At the HISS level, oxygen interstitial close to the amorphous HfO2/amorphous SiO2 interface (depth 1.0 Å in a-HfO2 from interface 2, q = +2: 2 Hf and 1 O neighbours, q = -2: 2 Hf and 1 Si neighbours) (remark: one site in one model; a metastable level in HSE06; the defect moves or rebonds away from this site; the same calculation in HSE06 missed its lab check) shows a thermodynamic transition level ε(0/-1) relative to the valence band maximum of amorphous HfO2 of 3.23 eV.

According to TASK, V_O–H complex near the a-HfO2/a-Al2O3 interface (0.9 Å into the a-Al2O3 from interface 1) (remark: one site in one model; one charge is only metastable; the glass itself may hold the carrier; the passivant doesn't stay bonded at the defect; includes a wider rearrangement of the stack; its depth differs with its charge; the same calculation in HSE06 missed its lab check) has a thermodynamic transition level ε(+2/+1) relative to the valence band maximum of amorphous HfO2 of -0.38 eV.

At the HSE06+D3(BJ) level, a near-interfacial O_i defect in the a-HfO2/single-layer WSe2 heterostructure (0.2 Å into the monolayer WSe2 from interface 1, bonded to 1 Hf + 1 Se at charge 0, bonded to 3 Hf at charge -2) (remark: one site in one model; one charge is only metastable; the defect moves or rebonds away from this site; not converged with the cell's size; its depth differs with its charge; this method missed its lab check) shows a thermodynamic transition level ε(-1/-2) relative to the valence band maximum of amorphous HfO2 of 1.08 eV and a trap depth below the conduction band of amorphous HfO2, -1/-2 transition of 4.48 eV.

According to HSE, an In dangling bond with two As and one O back bonds near the interface between HfO2 and In-terminated InAs(001) (depth 0.2 Å in InAs from interface 1, upper cation-terminated InAs(001)/HfO2 interface) (remark: one site in one model; one charge is only metastable; this method failed its lab check on Si and SiC) has a thermodynamic transition level ε(+1/-1) relative to the valence band maximum of amorphous HfO2 of 3.46 eV, a trap depth below the conduction band of amorphous HfO2, +1/-1 transition of 2.10 eV, an E_c − E(0/-1), InAs of -0.74 eV, a thermodynamic transition level ε(0/-1) relative to the valence band maximum of amorphous HfO2 of 3.45 eV and a trap depth below the conduction band of amorphous HfO2, 0/-1 transition of 2.10 eV.

At the HSE level, oxygen interstitial close to the amorphous HfO2/amorphous InGaZn4O7 interface (d = 4.0 Å from interface 2 into a-InGaZn4O7, bonding: 1 O (q = +2), 4 Zn (q = -2)) (remark: one site in one model; not converged with the cell's size; this method missed its lab check) shows a thermodynamic transition level ε(+1/0) relative to the valence band maximum of amorphous HfO2 of 1.28 eV and a trap depth below the conduction band of amorphous HfO2, +1/0 transition of 4.27 eV.